Calculated properties

Al2GaMgBa [No. 44] by r²SCAN → imaginary part of the interband dielectric function at 0.5 eV 28, imaginary part of the interband dielectric function at 0.75 eV 30, imaginary part of the interband dielectric function at 1 eV 27, imaginary part of the interband dielectric function at 1.25 eV 24, imaginary part of the interband dielectric function at 1.5 eV 21, imaginary part of the interband dielectric function at 2 eV 22
Al3CuSc4 [No. 123] by r²SCAN → imaginary part of the interband dielectric function at 0.5 eV 33, imaginary part of the interband dielectric function at 0.75 eV 31, imaginary part of the interband dielectric function at 1 eV 27, imaginary part of the interband dielectric function at 1.25 eV 28, imaginary part of the interband dielectric function at 1.5 eV 22, imaginary part of the interband dielectric function at 2 eV 23
AuTaZr2 [No. 47] by r²SCAN → Bader volume averaged over Zr sites 15.7 Å3, Bader volume averaged over Ta sites 23.6 Å3, Bader volume averaged over Au sites 25.3 Å3
Pt3RhSr2Ge4 [No. 115] by r²SCAN → rhodium 4d occupation number per atom 8.5, occupied Rh 4d band centre relative to EF -2.70 eV, platinum 5d occupation number per atom 9.0, occupied Pt 5d band centre relative to EF -3.91 eV, germanium 4s occupation number per atom 1.5, occupied Ge 4s band centre relative to EF -9.03 eV
CdKBr2F [No. 11] by r²SCAN+rVV10 → energy separation between the two highest valence bands 0.12 eV
PbZnP14 [No. 62] by r²SCAN → electron density-of-states effective mass 3.9 m₀, effective density of states in the conduction band at 300 K 1.9e+20 cm^-3, spacing of the two lowest CBs 0.00 eV, effective hole mass 1.1 m₀, hole DOS effective mass 1.1 m₀, effective valence band density of states (300 K) 3.1e+19 cm^-3
Hf2Cu2In [P4/mbm] by r²SCAN → minimum Cu–Cu interatomic distance 2.46 Å, nearest-neighbour bond length d(Hf–Cu) 2.72 Å, nearest-neighbour bond length d(Cu–In) 2.77 Å
PtNi3Si4 [No. 11] by r²SCAN (remark: metallic, and in good metals electrons carry most of the heat) → electron thermal conductivity ke at 300 K (WF law) 44 W m-1 K-1, bulk-to-shear modulus ratio 2.01, longitudinal wave speed cL 6.22 km s⁻¹, transverse speed of sound 3.40 km s⁻¹, average elastic wave velocity vm 3.79 km s⁻¹, Debye temp. 484 K, minimum lattice contribution to the thermal conductivity 1.3 W m-1 K-1
Cs2Li2PuTe4 [C2/m] by r²SCAN+rVV10 → maximum spin moment within an atomic sphere 4.57 Bohr magnetons
Ga3V12Sb [No. 47] by r²SCAN → density of states at the Fermi energy 0.97 per eV per atom
Pt3Rh2V4 [No. 12] by r²SCAN → electronic density of states N(EF) with SO coupling 0.77 per eV per atom, cohesive energy with SOC 5.42 eV per atom
C16H20CuMo6N6O22 [No. 2] by r²SCAN+rVV10 → magnetization M 0.01 μB/atom
Ni9MnCr2 [No. 123] by r²SCAN → reflectivity (450 nm) 62 %, reflectivity (550 nm) 66 %, reflectivity (633 nm) 57 %, reflectivity (650 nm) 55 %
C13H12O4 [No. 4] by r²SCAN+rVV10 → effective mass of holes in the b direction 1.5 m₀
MnRu6Al5 [Cmmm], 99Ru Mössbauer spectrum by r²SCAN → average isomer shift relative to Ru metal -0.33 mm/s
RhFe5 [No. 12] by r²SCAN → 11 component of the elastic stiffness tensor in Voigt notation 275 GPa, 12 component of the elastic stiffness tensor in Voigt notation 153 GPa, 13 component of the elastic stiffness tensor in Voigt notation 136 GPa, 22 component of the elastic stiffness tensor in Voigt notation 275 GPa, 23 component of the elastic stiffness tensor in Voigt notation 147 GPa, 33 component of the elastic stiffness tensor in Voigt notation 304 GPa